Computed values

amorphous mixed oxide of indium, gallium and zinc in the atomic proportions 10:1:1, O atom (bonded to 3 In at 2.09 to 2.18 Å), defect-free, quenched sample 1
functional: HSE06 on r2SCAN geometries
remark: such values missed their lab check; a learned potential made the glass
quadrupole coupling C_Q of ¹⁷O: 4.93 MHz

a-Ga-Zn-O (cation ratio Ga:Zn = 5:1), O atom (neighbours Ga at 1.82 Å (which has 4 O), Ga at 1.91 Å (4 O), Ga at 2.06 Å (6 O); 2.67 Å from the defect) at an O vacancy (charge 0; the missing O was bonded to 3 Ga; nearest metals Ga at 1.6 Å, Ga at 1.6 Å, Ga at 2.3 Å, Ga at 3.3 Å and Ga at 3.7 Å)
functional: LAK on r2SCAN geometries
remark: such values missed their lab check; a learned potential made the glass
quadrupole coupling C_Q of ¹⁷O: 5.21 MHz
field-gradient asymmetry η: 0.37

low-density a-InGaZnO$_{4}$ (ρ = 4.75 g/cm³), O atom (bonded to 1 In, 1 Ga and 1 Zn; 3.51 Å from the defect) at interstitial H (charge +1; as a hydroxyl; nearest metals Zn at 2.6 Å, Zn at 2.6 Å and In at 3.1 Å)
functional: LAK on r2SCAN geometries
remark: such values missed their lab check; a learned potential made the glass
quadrupole coupling C_Q of ¹⁷O: 4.41 MHz

amorphous mixed oxide of indium, gallium and zinc in the atomic proportions 2:1:1, O atom (neighbours Ga at 1.87 Å (which has 4 O), Ga at 1.99 Å (4 O), Zn at 2.06 Å (4 O), Zn at 2.12 Å (4 O); 2.55 Å from the defect) at an O vacancy holding one H (charge +1; as H on metal; the missing O was bonded to 2 In, 1 Ga and 1 Zn; nearest metals In at 2.1 Å, Zn at 2.2 Å, In at 2.2 Å, Ga at 2.5 Å and Zn at 3.0 Å)
functional: r2SCAN meta-GGA
remark: such values missed their lab check; a learned potential made the glass
quadrupole coupling C_Q of ¹⁷O: -2.97 MHz
field-gradient asymmetry η: 0.60

amorphous mixed oxide of indium, gallium and zinc in the atomic proportions 3:2:1, O atom (bonded to 2 In and 2 Ga; 3.17 Å from the defect) at an O vacancy holding two H (charge +2; as one H on metal and a hydroxyl; the missing O was bonded to 2 In and 1 Zn; nearest metals In at 1.9 Å, Zn at 2.3 Å, In at 2.6 Å, Ga at 2.9 Å and Ga at 3.3 Å)
functional: HSE06 on r2SCAN geometries
remark: such values missed their lab check; a learned potential made the glass; the sign means little, as η is near 1
quadrupole coupling C_Q of ¹⁷O: -3.10 MHz

amorphous In2O3, O atom (bonded to 3 In; 3.11 Å from the defect) at interstitial H (charge +1; as a hydroxyl; nearest metals In at 2.7 Å, In at 2.8 Å, In at 3.1 Å, In at 3.2 Å and In at 3.2 Å)
functional: r2SCAN meta-GGA
remark: such values missed their lab check; a learned potential made the glass; includes a lasting rearrangement of the glass
quadrupole coupling C_Q of ¹⁷O: 4.29 MHz
field-gradient asymmetry η: 0.62

amorphous mixed oxide of indium, gallium and zinc in the atomic proportions 3:1:2, O atom (bonded to 1 Ga and 3 Zn; to 1 Ga and 2 Zn without the defect; 2.82 Å from the defect) at an O vacancy holding two H (charge 0; as two H on metals; the missing O was bonded to 2 In, 1 Ga and 1 Zn; nearest metals In at 2.1 Å, In at 2.1 Å, Ga at 2.3 Å, Zn at 2.8 Å and Ga at 3.3 Å)
functional: r2SCAN meta-GGA
remark: such values missed their lab check; a learned potential made the glass; includes a lasting rearrangement of the glass
quadrupole coupling C_Q of ¹⁷O: 3.15 MHz
field-gradient asymmetry η: 0.88

amorphous In-Ga-Zn oxide (In:Ga:Zn = 1:1:2), O atom (bonded to 3 In and 1 Zn; 3.48 Å from the defect) at interstitial H (charge -1; as H on metal; nearest metals Ga at 1.6 Å, Zn at 1.9 Å, Zn at 2.3 Å, In at 3.0 Å and Zn at 3.2 Å)
functional: r2SCAN meta-GGA
remark: such values missed their lab check; a learned potential made the glass; usually not the lowest form at this charge; includes a lasting rearrangement of the glass
quadrupole coupling C_Q of ¹⁷O: -1.47 MHz
field-gradient asymmetry η: 0.83

amorphous mixed oxide of indium, gallium and zinc in the atomic proportions 1:3:6, O atom (bonded to 2 In, 1 Ga and 1 Zn; 2.65 Å from the defect) at an O vacancy holding one H (charge -1; as H on metal; the missing O was bonded to 2 In, 1 Ga and 1 Zn; nearest metals In at 2.0 Å, Zn at 2.0 Å, Ga at 2.5 Å, In at 2.6 Å and Zn at 3.1 Å)
functional: HSE06 on r2SCAN geometries
remark: such values missed their lab check; a learned potential made the glass; the structure isn't a minimum in HSE06; metals trap two of the electrons, and in HSE06 such forms are almost never as stable as charge +1; includes a lasting rearrangement of the glass
quadrupole coupling C_Q of ¹⁷O: 1.75 MHz

a-In-Ga-O (cation ratio In:Ga = 3:1), O atom (bonded to 4 In at 2.08 to 2.42 Å), defect-free, quenched sample 3
functional: r2SCAN with semicore states
remark: such values missed their lab check; a learned potential made the glass
quadrupole coupling C_Q of ¹⁷O: -3.22 MHz

amorphous In-Ga-Zn oxide (In:Ga:Zn = 2:1:2), O atom (bonded to 2 In and 2 Zn at 2.02 to 2.19 Å), defect-free, quenched sample 2
functional: r2SCAN meta-GGA
remark: such values missed their lab check; a learned potential made the glass
quadrupole coupling C_Q of ¹⁷O: 3.42 MHz
field-gradient asymmetry η: 0.57

amorphous mixed oxide of indium, gallium and zinc in the atomic proportions 2:3:1, O atom (bonded to 1 In and 2 Ga at 1.81 to 2.12 Å), defect-free, quenched sample 1
functional: r2SCAN meta-GGA
remark: such values missed their lab check; a learned potential made the glass
quadrupole coupling C_Q of ¹⁷O: 5.00 MHz
field-gradient asymmetry η: 0.55

amorphous mixed oxide of indium, gallium and zinc in the atomic proportions 4:1:1, O atom (bonded to 3 In and 1 Ga; 2.65 Å from the defect) at an O vacancy holding one H (charge -1; as H on metal; the missing O was bonded to 3 In and 1 Zn; nearest metals Ga at 1.7 Å, In at 1.7 Å, In at 2.5 Å, In at 2.9 Å and Zn at 3.2 Å)
functional: r2SCAN meta-GGA
remark: such values missed their lab check; a learned potential made the glass; metals trap two of the electrons, and in HSE06 such forms are almost never as stable as charge +1
quadrupole coupling C_Q of ¹⁷O: 2.52 MHz
field-gradient asymmetry η: 0.69

amorphous mixed oxide of indium, gallium and zinc in the atomic proportions 2:2:1, O atom (bonded to 1 In and 2 Ga at 1.82 to 2.15 Å), defect-free, quenched sample 5
functional: LAK on r2SCAN geometries
remark: such values missed their lab check; a learned potential made the glass
quadrupole coupling C_Q of ¹⁷O: 5.04 MHz

a-In-Zn-O (cation ratio In:Zn = 1:2), O atom (bonded to 3 In and 1 Zn; 3.26 Å from the defect) at an O vacancy (charge +2; the missing O was bonded to 3 In and 1 Zn; nearest metals In at 2.3 Å, Zn at 2.5 Å, In at 2.7 Å, In at 3.2 Å and In at 3.3 Å)
functional: r2SCAN meta-GGA
remark: such values missed their lab check; a learned potential made the glass
quadrupole coupling C_Q of ¹⁷O: 1.91 MHz
field-gradient asymmetry η: 0.58

amorphous In-Ga oxide (In:Ga = 1:1), O atom (bonded to 1 In and 2 Ga; 2.92 Å from the defect) at an O vacancy (charge +2; the missing O was bonded to 1 In and 2 Ga; nearest metals Ga at 1.9 Å, In at 2.5 Å, Ga at 2.7 Å, In at 3.4 Å and Ga at 3.5 Å)
functional: HSE06 on r2SCAN geometries
remark: such values missed their lab check; a learned potential made the glass; includes a lasting rearrangement of the glass
quadrupole coupling C_Q of ¹⁷O: 4.58 MHz